Relaxed structures from a DFT study of the reaction GaMe3 → GaMe2* + Me* (dissociative adsorption) on bare α-quartz SiO2(0001), closed by siloxane bridges

They can include metastable forms, forms that only their symmetry keeps from distorting, and reference structures, such as a clean host or a free molecule. Many lattices were held, and may come from another functional. Learned potentials proposed many of the starting structures, and made any amorphous part.

A slab (3 C, 1 Ga, 23 H, 77 O and 35 Si atoms), relaxed in r2SCAN+rVV10 with the first 56 atoms held:
139
Lattice="12.8783 0 0 -6.4392 11.153 0 0 0 25" pbc="T T F"
O 4.898 0.035 6
H 0.004 0.703 6.009
O 0.299 1.628 6
H 8.283 2.296 6.009
O 8.578 3.221 6
H 3.683 3.89 6.009
O 3.978 4.815 6
H -0.916 5.483 6.009
O -0.621 6.408 6
H 7.363 7.076 6.009
O 7.658 8.001 6
H 2.764 8.669 6.009
O 3.058 9.595 6
H -1.836 10.263 6.009
H 6.634 0.006 6.192
H 2.035 1.599 6.192
H 10.314 3.192 6.192
H 5.714 4.786 6.192
H 1.115 6.379 6.192
H -3.484 7.972 6.192
H 4.794 9.565 6.192
O 7.541 0.274 6.441
O 2.942 1.867 6.441
O -1.658 3.46 6.441
O 6.621 5.053 6.441
O 2.022 6.647 6.441
O -2.578 8.24 6.441
O 5.701 9.833 6.441
Si 4.106 0.968 7.098
Si -0.493 2.562 7.098
Si 7.786 4.155 7.098
Si 3.187 5.748 7.098
Si -1.413 7.341 7.098
Si 6.866 8.935 7.098
Si 2.267 10.528 7.098
O 9.677 0.513 7.697
O 5.077 2.107 7.697
O 0.478 3.7 7.697
O 8.757 5.293 7.697
O 4.157 6.887 7.697
O -0.442 8.48 7.697
O -5.042 10.073 7.697
O -0.869 1.538 8.291
O 7.41 3.131 8.291
O 2.81 4.724 8.291
O -1.789 6.317 8.291
O 6.49 7.911 8.291
O 1.891 9.504 8.291
O -2.709 11.097 8.291
Si 10.744 0.739 8.89
Si 6.144 2.333 8.89
Si 1.545 3.926 8.89
Si -3.054 5.519 8.89
Si 5.225 7.113 8.89
Si 0.625 8.706 8.89
Si -3.974 10.299 8.89
O 6.544 0.881 9.46
O 1.946 2.473 9.456
O 10.222 4.067 9.46
O 5.631 5.661 9.456
O 1.022 7.251 9.455
O -3.565 8.847 9.453
O 4.711 10.439 9.451
O 10.156 1.572 10.138
O 5.549 3.169 10.132
O 0.945 4.757 10.131
O -3.644 6.356 10.134
O 4.635 7.947 10.135
O 0.038 9.54 10.136
O -4.569 11.13 10.134
Si 1.862 1.479 10.717
Si 10.143 3.074 10.723
Si 5.543 4.669 10.717
Si 0.935 6.257 10.717
Si -3.651 7.858 10.717
Si 4.626 9.451 10.716
Si 0.026 11.041 10.723
O 7.708 0.247 11.692
O 0.552 1.586 11.67
O 3.111 1.827 11.682
O 8.83 3.176 11.675
O -1.491 3.431 11.693
O 4.236 4.794 11.672
O 6.783 5.014 11.696
O -0.374 6.367 11.67
O 2.184 6.6 11.683
O 7.91 7.972 11.66
O -2.41 8.211 11.691
O 3.311 9.567 11.66
O 5.869 9.806 11.689
O -1.285 11.143 11.676
Si 7.836 0.313 13.309
Si 0.515 1.434 13.296
Si 3.241 1.907 13.298
Si 8.793 3.019 13.301
Si -1.363 3.506 13.31
Si 4.191 4.617 13.293
Si 6.926 5.093 13.308
Si -0.41 6.216 13.297
Si 2.317 6.686 13.297
Si 7.871 7.81 13.285
Si -2.285 8.285 13.308
Si 3.271 9.398 13.285
Si 5.994 9.878 13.305
Si -1.326 10.991 13.302
O 8.87 1.468 13.715
O 4.284 3.062 13.677
O -0.333 4.664 13.714
O 7.959 6.254 13.681
O 3.358 7.841 13.671
O -1.253 9.439 13.717
O -5.853 11.034 13.713
O 3.766 0.495 13.86
O 6.384 0.594 13.945
O -0.83 2.091 13.861
O 1.789 2.194 13.932
O 7.444 3.676 13.863
O 10.061 3.781 13.942
O 2.849 5.274 13.86
O -1.756 6.87 13.861
O 0.866 6.971 13.934
O 6.521 8.456 13.85
O -3.741 8.567 13.934
O 1.923 10.046 13.852
O 4.54 10.153 13.937
O 5.467 5.377 13.956
H 4.618 8.119 16.14
H 5.168 3.121 16.362
H 3.536 3.832 16.432
H 7.869 5.076 16.38
H 7.669 6.842 16.428
H 3.18 7.119 16.456
Ga 5.346 5.691 16.634
C 4.219 7.298 16.74
C 4.555 3.9 16.823
C 7.295 5.894 16.821
H 4.22 7.63 17.785
H 4.501 3.68 17.896
H 7.511 5.887 17.897

A slab (3 C, 1 Ga, 23 H, 77 O and 35 Si atoms), relaxed in r2SCAN+rVV10 with the first 56 atoms held:
139
Lattice="12.8783 0 0 -6.4392 11.153 0 0 0 25" pbc="T T F"
O 4.898 0.035 6
H 0.004 0.703 6.009
O 0.299 1.628 6
H 8.283 2.296 6.009
O 8.578 3.221 6
H 3.683 3.89 6.009
O 3.978 4.815 6
H -0.916 5.483 6.009
O -0.621 6.408 6
H 7.363 7.076 6.009
O 7.658 8.001 6
H 2.764 8.669 6.009
O 3.058 9.595 6
H -1.836 10.263 6.009
H 6.634 0.006 6.192
H 2.035 1.599 6.192
H 10.314 3.192 6.192
H 5.714 4.786 6.192
H 1.115 6.379 6.192
H -3.484 7.972 6.192
H 4.794 9.565 6.192
O 7.541 0.274 6.441
O 2.942 1.867 6.441
O -1.658 3.46 6.441
O 6.621 5.053 6.441
O 2.022 6.647 6.441
O -2.578 8.24 6.441
O 5.701 9.833 6.441
Si 4.106 0.968 7.098
Si -0.493 2.562 7.098
Si 7.786 4.155 7.098
Si 3.187 5.748 7.098
Si -1.413 7.341 7.098
Si 6.866 8.935 7.098
Si 2.267 10.528 7.098
O 9.677 0.513 7.697
O 5.077 2.107 7.697
O 0.478 3.7 7.697
O 8.757 5.293 7.697
O 4.157 6.887 7.697
O -0.442 8.48 7.697
O -5.042 10.073 7.697
O -0.869 1.538 8.291
O 7.41 3.131 8.291
O 2.81 4.724 8.291
O -1.789 6.317 8.291
O 6.49 7.911 8.291
O 1.891 9.504 8.291
O -2.709 11.097 8.291
Si 10.744 0.739 8.89
Si 6.144 2.333 8.89
Si 1.545 3.926 8.89
Si -3.054 5.519 8.89
Si 5.225 7.113 8.89
Si 0.625 8.706 8.89
Si -3.974 10.299 8.89
O 6.491 0.855 9.418
O 10.261 4.075 9.446
O 0.929 7.233 9.442
O 4.746 10.454 9.449
O 1.909 2.468 9.483
O 5.684 5.694 9.532
O -3.501 8.875 9.48
O 10.156 1.589 10.137
O 0.939 4.787 10.097
O -3.661 6.355 10.124
O 4.566 7.958 10.092
O 0.017 9.536 10.131
O -4.673 11.103 10.091
O 5.693 3.177 10.194
Si 1.737 1.433 10.698
Si 10.136 3.097 10.712
Si 5.403 4.666 10.744
Si 0.971 6.265 10.738
Si -3.595 7.853 10.716
Si 4.596 9.448 10.692
Si -0.026 11.037 10.693
O 3.874 4.599 11.248
O 7.656 0.281 11.642
O 8.769 3.276 11.589
O 2.233 6.899 11.554
O 3.29 9.688 11.619
O 0.426 1.54 11.65
O 2.983 1.664 11.699
O -1.544 3.448 11.746
O 7.968 8.009 11.65
O -2.337 8.105 11.703
O 5.853 9.677 11.68
O -1.333 11.141 11.661
O -0.265 6.298 11.803
O 6.166 5.142 12.095
O 1.814 4.752 12.748
Si 3.349 4.39 12.76
Si 2.396 6.601 13.149
Si 7.807 0.366 13.247
Si 8.713 3.054 13.205
Si 3.217 9.452 13.232
Si 0.384 1.352 13.273
Si 3.116 1.784 13.304
Si 7.939 7.743 13.253
Si -2.185 8.22 13.317
Si 5.975 9.762 13.288
Si -1.328 10.991 13.285
Si -1.46 3.475 13.37
Si -0.271 6.092 13.423
O 4.011 3.116 13.517
O 8.873 1.501 13.591
Si 6.795 5.094 13.589
O 8.017 6.166 13.56
O 3.233 7.928 13.617
O -1.216 9.446 13.693
O -5.903 10.953 13.671
O 7.328 3.583 13.787
O 3.711 5.665 13.79
O 1.898 10.129 13.836
O 3.781 0.473 13.925
O 6.362 0.651 13.903
O -0.953 2.015 13.854
O 9.943 3.789 13.938
O -0.48 4.586 13.945
O 6.575 8.367 13.853
O -3.662 8.459 13.937
O 4.537 10.091 13.93
O 1.674 2.038 13.964
O -1.565 6.895 13.962
O 1.061 6.748 14.094
C 5.977 5.413 15.216
H 5.557 6.416 15.278
H 5.284 4.595 15.449
H 1.812 3.727 15.739
Ga 3.358 5.697 15.79
H 6.792 5.346 15.944
H 4.199 8.093 16.06
H 3.421 3.177 16.227
C 2.686 3.974 16.346
H 2.47 7.947 16.4
C 3.445 7.474 16.543
H 2.389 4.033 17.395
H 3.651 7.4 17.614

A slab (3 C, 1 Ga, 23 H, 77 O and 35 Si atoms), relaxed in r2SCAN+rVV10 with the first 56 atoms held:
139
Lattice="12.8783 0 0 -6.4392 11.153 0 0 0 25" pbc="T T F"
O 4.898 0.035 6
H 0.004 0.703 6.009
O 0.299 1.628 6
H 8.283 2.296 6.009
O 8.578 3.221 6
H 3.683 3.89 6.009
O 3.978 4.815 6
H -0.916 5.483 6.009
O -0.621 6.408 6
H 7.363 7.076 6.009
O 7.658 8.001 6
H 2.764 8.669 6.009
O 3.058 9.595 6
H -1.836 10.263 6.009
H 6.634 0.006 6.192
H 2.035 1.599 6.192
H 10.314 3.192 6.192
H 5.714 4.786 6.192
H 1.115 6.379 6.192
H -3.484 7.972 6.192
H 4.794 9.565 6.192
O 7.541 0.274 6.441
O 2.942 1.867 6.441
O -1.658 3.46 6.441
O 6.621 5.053 6.441
O 2.022 6.647 6.441
O -2.578 8.24 6.441
O 5.701 9.833 6.441
Si 4.106 0.968 7.098
Si -0.493 2.562 7.098
Si 7.786 4.155 7.098
Si 3.187 5.748 7.098
Si -1.413 7.341 7.098
Si 6.866 8.935 7.098
Si 2.267 10.528 7.098
O 9.677 0.513 7.697
O 5.077 2.107 7.697
O 0.478 3.7 7.697
O 8.757 5.293 7.697
O 4.157 6.887 7.697
O -0.442 8.48 7.697
O -5.042 10.073 7.697
O -0.869 1.538 8.291
O 7.41 3.131 8.291
O 2.81 4.724 8.291
O -1.789 6.317 8.291
O 6.49 7.911 8.291
O 1.891 9.504 8.291
O -2.709 11.097 8.291
Si 10.744 0.739 8.89
Si 6.144 2.333 8.89
Si 1.545 3.926 8.89
Si -3.054 5.519 8.89
Si 5.225 7.113 8.89
Si 0.625 8.706 8.89
Si -3.974 10.299 8.89
O 4.71 10.438 9.448
O 6.545 0.881 9.457
O 1.945 2.471 9.452
O 10.221 4.066 9.459
O 5.631 5.66 9.454
O 1.021 7.251 9.454
O -3.565 8.847 9.452
O 10.156 1.573 10.136
O 5.549 3.169 10.132
O 0.947 4.758 10.132
O -3.645 6.357 10.132
O 4.634 7.947 10.134
O 0.039 9.542 10.135
O -4.572 11.131 10.131
Si 1.859 1.479 10.714
Si 10.144 3.074 10.722
Si 5.544 4.67 10.716
Si 0.937 6.258 10.716
Si -3.652 7.858 10.715
Si 4.626 9.451 10.714
Si 0.026 11.042 10.721
O 7.709 0.252 11.69
O 0.549 1.587 11.667
O 3.108 1.828 11.678
O 8.832 3.175 11.675
O -1.49 3.433 11.691
O 4.237 4.796 11.67
O 6.784 5.015 11.693
O -0.373 6.367 11.669
O 2.185 6.603 11.683
O 7.91 7.975 11.659
O -2.409 8.209 11.689
O 3.31 9.568 11.657
O 5.869 9.807 11.686
O -1.286 11.145 11.671
Si 7.835 0.316 13.307
Si 0.514 1.434 13.293
Si 3.24 1.908 13.293
Si 8.794 3.02 13.3
Si -1.362 3.506 13.307
Si 4.192 4.618 13.291
Si 6.928 5.094 13.304
Si -0.408 6.215 13.295
Si 2.318 6.689 13.297
Si 7.872 7.811 13.284
Si -2.284 8.284 13.305
Si 3.27 9.401 13.281
Si 5.994 9.878 13.302
Si -1.327 10.991 13.296
O 8.869 1.469 13.716
O 4.283 3.062 13.671
O -0.33 4.663 13.71
O 7.96 6.255 13.678
O 3.359 7.844 13.671
O -1.25 9.439 13.709
O -5.85 11.034 13.707
O 6.521 8.458 13.85
O 1.92 10.046 13.846
O 3.762 0.493 13.852
O 6.382 0.598 13.939
O -0.832 2.089 13.856
O 1.788 2.196 13.927
O 7.446 3.678 13.86
O 10.063 3.783 13.94
O 2.851 5.275 13.859
O -1.755 6.869 13.858
O 0.867 6.973 13.932
O -3.739 8.569 13.932
O 4.539 10.157 13.931
O 5.47 5.374 13.956
H 5.383 3.045 16.243
H 4.513 7.983 16.191
H 7.97 5.204 16.349
H 3.146 6.867 16.426
H 3.717 3.634 16.458
H 7.62 6.944 16.451
Ga 5.404 5.603 16.64
C 4.752 3.752 16.789
C 7.332 5.957 16.819
C 4.157 7.118 16.755
H 4.788 3.468 17.847
H 4.09 7.421 17.807
H 7.558 5.937 17.892

A slab (3 C, 1 Ga, 23 H, 77 O and 35 Si atoms), relaxed in r2SCAN+rVV10 with the first 56 atoms held:
139
Lattice="12.8783 0 0 -6.4392 11.153 0 0 0 25" pbc="T T F"
O 4.898 0.035 6
H 0.004 0.703 6.009
O 0.299 1.628 6
H 8.283 2.296 6.009
O 8.578 3.221 6
H 3.683 3.89 6.009
O 3.978 4.815 6
H -0.916 5.483 6.009
O -0.621 6.408 6
H 7.363 7.076 6.009
O 7.658 8.001 6
H 2.764 8.669 6.009
O 3.058 9.595 6
H -1.836 10.263 6.009
H 6.634 0.006 6.192
H 2.035 1.599 6.192
H 10.314 3.192 6.192
H 5.714 4.786 6.192
H 1.115 6.379 6.192
H -3.484 7.972 6.192
H 4.794 9.565 6.192
O 7.541 0.274 6.441
O 2.942 1.867 6.441
O -1.658 3.46 6.441
O 6.621 5.053 6.441
O 2.022 6.647 6.441
O -2.578 8.24 6.441
O 5.701 9.833 6.441
Si 4.106 0.968 7.098
Si -0.493 2.562 7.098
Si 7.786 4.155 7.098
Si 3.187 5.748 7.098
Si -1.413 7.341 7.098
Si 6.866 8.935 7.098
Si 2.267 10.528 7.098
O 9.677 0.513 7.697
O 5.077 2.107 7.697
O 0.478 3.7 7.697
O 8.757 5.293 7.697
O 4.157 6.887 7.697
O -0.442 8.48 7.697
O -5.042 10.073 7.697
O -0.869 1.538 8.291
O 7.41 3.131 8.291
O 2.81 4.724 8.291
O -1.789 6.317 8.291
O 6.49 7.911 8.291
O 1.891 9.504 8.291
O -2.709 11.097 8.291
Si 10.744 0.739 8.89
Si 6.144 2.333 8.89
Si 1.545 3.926 8.89
Si -3.054 5.519 8.89
Si 5.225 7.113 8.89
Si 0.625 8.706 8.89
Si -3.974 10.299 8.89
O 6.554 0.88 9.45
O 1.943 2.473 9.458
O 10.226 4.068 9.457
O 5.62 5.657 9.452
O 1.027 7.254 9.456
O -3.561 8.849 9.454
O 4.707 10.44 9.456
O 10.146 1.572 10.131
O 5.545 3.163 10.131
O 0.953 4.763 10.134
O -3.657 6.354 10.128
O 4.638 7.948 10.136
O 0.036 9.541 10.134
O -4.563 11.133 10.135
Si 1.865 1.481 10.721
Si 10.141 3.072 10.717
Si 5.537 4.664 10.714
Si 0.944 6.263 10.72
Si -3.657 7.854 10.712
Si 4.626 9.45 10.72
Si 0.029 11.044 10.715
O 5.152 0.007 11.657
O 7.712 0.245 11.687
O 0.555 1.582 11.675
O 3.11 1.842 11.688
O 8.832 3.182 11.67
O -1.488 3.417 11.682
O 4.228 4.772 11.668
O 6.787 5.011 11.678
O -0.368 6.381 11.671
O 2.189 6.615 11.69
O 7.909 7.986 11.656
O -2.408 8.176 11.688
O 3.312 9.554 11.669
O 5.867 9.81 11.692
Si 7.836 0.321 13.304
Si 0.516 1.43 13.301
Si 3.239 1.911 13.305
Si 8.795 3.03 13.296
Si -1.357 3.499 13.296
Si 4.196 4.619 13.294
Si 6.92 5.099 13.292
Si -0.398 6.21 13.295
Si 2.322 6.691 13.306
Si 7.872 7.813 13.28
Si -2.279 8.282 13.3
Si 3.271 9.401 13.294
Si 5.995 9.879 13.309
Si -1.326 10.995 13.282
O 8.869 1.477 13.709
O 4.274 3.066 13.707
O -0.316 4.654 13.677
O 7.962 6.256 13.663
O 3.351 7.849 13.706
O -1.238 9.437 13.67
O -5.848 11.032 13.717
O 3.764 0.489 13.847
O 6.381 0.6 13.931
O -0.833 2.086 13.858
O 1.787 2.19 13.94
O 7.45 3.688 13.857
O 10.07 3.79 13.931
O 2.849 5.275 13.858
O 5.468 5.383 13.927
O -1.747 6.865 13.881
O 0.868 6.972 13.94
O 6.526 8.459 13.853
O -3.732 8.564 13.93
O 1.923 10.056 13.854
O 4.542 10.158 13.939
H 8.704 5.258 16.169
H -0.514 8.678 16.297
H 0.258 5.41 16.362
H 8.276 6.964 16.444
H -1.062 4.22 16.45
H -2.208 9.202 16.461
Ga -2.039 6.618 16.66
C -0.704 5.182 16.827
C 8.934 6.15 16.754
C -1.458 8.49 16.815
H 8.7 5.92 17.8
H -0.515 5.054 17.9
H -1.291 8.702 17.878

A slab (3 C, 1 Ga, 23 H, 77 O and 35 Si atoms), relaxed in r2SCAN+rVV10 with the first 56 atoms held:
139
Lattice="12.8783 0 0 -6.4392 11.153 0 0 0 25" pbc="T T F"
O 4.898 0.035 6
H 0.004 0.703 6.009
O 0.299 1.628 6
H 8.283 2.296 6.009
O 8.578 3.221 6
H 3.683 3.89 6.009
O 3.978 4.815 6
H -0.916 5.483 6.009
O -0.621 6.408 6
H 7.363 7.076 6.009
O 7.658 8.001 6
H 2.764 8.669 6.009
O 3.058 9.595 6
H -1.836 10.263 6.009
H 6.634 0.006 6.192
H 2.035 1.599 6.192
H 10.314 3.192 6.192
H 5.714 4.786 6.192
H 1.115 6.379 6.192
H -3.484 7.972 6.192
H 4.794 9.565 6.192
O 7.541 0.274 6.441
O 2.942 1.867 6.441
O -1.658 3.46 6.441
O 6.621 5.053 6.441
O 2.022 6.647 6.441
O -2.578 8.24 6.441
O 5.701 9.833 6.441
Si 4.106 0.968 7.098
Si -0.493 2.562 7.098
Si 7.786 4.155 7.098
Si 3.187 5.748 7.098
Si -1.413 7.341 7.098
Si 6.866 8.935 7.098
Si 2.267 10.528 7.098
O 9.677 0.513 7.697
O 5.077 2.107 7.697
O 0.478 3.7 7.697
O 8.757 5.293 7.697
O 4.157 6.887 7.697
O -0.442 8.48 7.697
O -5.042 10.073 7.697
O -0.869 1.538 8.291
O 7.41 3.131 8.291
O 2.81 4.724 8.291
O -1.789 6.317 8.291
O 6.49 7.911 8.291
O 1.891 9.504 8.291
O -2.709 11.097 8.291
Si 10.744 0.739 8.89
Si 6.144 2.333 8.89
Si 1.545 3.926 8.89
Si -3.054 5.519 8.89
Si 5.225 7.113 8.89
Si 0.625 8.706 8.89
Si -3.974 10.299 8.89
O 6.55 0.879 9.453
O 1.944 2.473 9.457
O 10.223 4.066 9.457
O 5.621 5.657 9.452
O 1.029 7.252 9.451
O -3.562 8.849 9.457
O 4.707 10.439 9.454
O 10.145 1.572 10.131
O 5.546 3.164 10.131
O 0.952 4.762 10.133
O -3.652 6.355 10.13
O 4.638 7.947 10.136
O 0.038 9.54 10.136
O -4.564 11.134 10.134
Si 1.865 1.481 10.721
Si 10.138 3.071 10.717
Si 5.536 4.664 10.714
Si 0.945 6.264 10.716
Si -3.655 7.855 10.716
Si 4.625 9.45 10.719
Si 0.028 11.043 10.718
O 7.71 0.25 11.689
O 0.554 1.584 11.673
O 3.11 1.839 11.689
O 8.831 3.18 11.673
O -1.49 3.417 11.68
O 4.226 4.771 11.667
O 6.785 5.014 11.678
O -0.369 6.383 11.664
O 2.19 6.615 11.686
O 7.909 7.982 11.659
O -2.411 8.184 11.696
O 3.31 9.556 11.666
O 5.866 9.811 11.69
O -1.287 11.15 11.663
Si 7.834 0.322 13.306
Si 0.515 1.432 13.3
Si 3.238 1.909 13.305
Si 8.795 3.031 13.299
Si -1.358 3.501 13.294
Si 4.191 4.618 13.293
Si 6.914 5.097 13.293
Si -0.399 6.211 13.287
Si 2.32 6.692 13.302
Si 7.868 7.813 13.282
Si -2.282 8.277 13.31
Si 3.269 9.403 13.291
Si 5.992 9.881 13.306
Si -1.328 10.99 13.288
O 8.866 1.478 13.715
O 4.271 3.066 13.708
O -0.314 4.655 13.669
O 7.951 6.256 13.672
O 3.35 7.85 13.703
O -1.244 9.434 13.687
O -5.85 11.033 13.715
O 3.761 0.488 13.85
O 6.378 0.598 13.934
O -0.835 2.087 13.857
O 1.786 2.191 13.939
O 7.448 3.688 13.858
O 10.07 3.792 13.932
O 2.845 5.276 13.855
O 5.463 5.381 13.927
O -1.748 6.857 13.876
O 0.865 6.976 13.932
O 6.521 8.461 13.851
O -3.736 8.556 13.94
O 1.92 10.056 13.852
O 4.538 10.161 13.936
H 8.63 5.995 15.993
H 0.471 5.388 16.335
H -0.482 8.593 16.346
H -0.783 4.131 16.443
H -2.209 9.005 16.479
C -0.454 5.096 16.837
Ga -1.875 6.455 16.792
C -1.413 8.365 16.87
C 9.132 5.887 16.958
H 9.047 4.84 17.261
H 8.592 6.509 17.676
H -0.208 4.937 17.895
H -1.273 8.64 17.922

A slab (3 C, 1 Ga, 23 H, 77 O and 35 Si atoms), relaxed in r2SCAN+rVV10 with the first 56 atoms held:
139
Lattice="12.8783 0 0 -6.4392 11.153 0 0 0 25" pbc="T T F"
O 4.898 0.035 6
H 0.004 0.703 6.009
O 0.299 1.628 6
H 8.283 2.296 6.009
O 8.578 3.222 6
H 3.683 3.89 6.009
O 3.978 4.815 6
H -0.916 5.483 6.009
O -0.621 6.408 6
H 7.363 7.076 6.009
O 7.658 8.001 6
H 2.764 8.669 6.009
O 3.058 9.595 6
H -1.836 10.263 6.009
H 6.634 0.006 6.192
H 2.035 1.599 6.192
H 10.314 3.192 6.192
H 5.714 4.786 6.192
H 1.115 6.379 6.192
H -3.484 7.972 6.192
H 4.794 9.565 6.192
O 7.541 0.274 6.441
O 2.942 1.867 6.441
O -1.658 3.46 6.441
O 6.621 5.054 6.441
O 2.022 6.647 6.441
O -2.578 8.24 6.441
O 5.701 9.833 6.441
Si 4.106 0.968 7.098
Si -0.493 2.562 7.098
Si 7.786 4.155 7.098
Si 3.186 5.748 7.098
Si -1.413 7.342 7.098
Si 6.866 8.935 7.098
Si 2.267 10.528 7.098
O 9.677 0.514 7.697
O 5.077 2.107 7.697
O 0.478 3.7 7.697
O 8.757 5.293 7.697
O 4.157 6.887 7.697
O -0.442 8.48 7.697
O -5.042 10.073 7.697
O -0.869 1.538 8.291
O 7.41 3.131 8.291
O 2.81 4.724 8.291
O -1.789 6.317 8.291
O 6.49 7.911 8.291
O 1.891 9.504 8.291
O -2.709 11.097 8.291
Si 10.744 0.739 8.89
Si 6.144 2.333 8.89
Si 1.545 3.926 8.89
Si -3.054 5.519 8.89
Si 5.224 7.113 8.89
Si 0.625 8.706 8.89
Si -3.974 10.299 8.89
O -3.568 8.845 9.449
O 6.544 0.879 9.454
O 1.944 2.473 9.458
O 10.231 4.067 9.456
O 5.622 5.659 9.456
O 1.034 7.254 9.454
O 4.705 10.44 9.458
O 10.149 1.575 10.134
O 5.546 3.164 10.132
O 0.955 4.762 10.134
O -3.645 6.353 10.135
O 4.636 7.948 10.136
O 0.027 9.537 10.132
O -4.561 11.132 10.137
Si 1.866 1.481 10.721
Si 10.143 3.076 10.718
Si 5.536 4.665 10.717
Si 0.949 6.264 10.717
Si -3.653 7.857 10.714
Si 4.624 9.449 10.721
Si 0.019 11.038 10.715
O 7.707 0.233 11.681
O 0.554 1.582 11.673
O 3.11 1.839 11.691
O 8.837 3.201 11.673
O -1.494 3.423 11.694
O 4.227 4.773 11.67
O 6.785 5.007 11.684
O -0.367 6.379 11.661
O 2.191 6.615 11.691
O 7.91 7.975 11.658
O -2.41 8.21 11.686
O 3.312 9.55 11.672
O 5.868 9.809 11.69
O -1.291 11.147 11.667
Si 7.838 0.313 13.296
Si 0.516 1.425 13.298
Si 3.238 1.911 13.308
Si 8.792 3.023 13.294
Si -1.351 3.499 13.306
Si 4.192 4.62 13.297
Si 6.918 5.094 13.298
Si -0.406 6.216 13.286
Si 2.316 6.689 13.307
Si 7.871 7.807 13.282
Si -2.283 8.283 13.302
Si 3.272 9.397 13.298
Si 5.994 9.874 13.307
Si -1.326 10.993 13.293
O 8.882 1.467 13.674
O 4.27 3.068 13.71
O -0.319 4.66 13.682
O 7.959 6.25 13.672
O 3.349 7.845 13.711
O -1.25 9.439 13.704
O -5.848 11.027 13.714
O -1.757 6.863 13.85
O 6.521 8.452 13.847
O 3.766 0.494 13.857
O 6.386 0.601 13.929
O -0.833 2.081 13.858
O 1.783 2.188 13.94
O 7.452 3.682 13.862
O 2.845 5.274 13.86
O 5.467 5.377 13.933
O 0.861 6.972 13.935
O -3.738 8.562 13.932
O 1.923 10.052 13.855
O 4.542 10.155 13.941
O 10.07 3.777 13.959
H -3.62 6.426 16.13
H 9.835 1.458 16.319
H -0.353 3.451 16.314
H 8.202 2.159 16.43
H -0.567 5.206 16.495
H 7.828 5.422 16.464
Ga 10.003 4.018 16.653
C 8.865 5.616 16.748
C 9.224 2.218 16.813
C -0.926 4.228 16.826
H 8.86 5.971 17.785
H 9.184 1.961 17.879
H -0.688 4.141 17.893
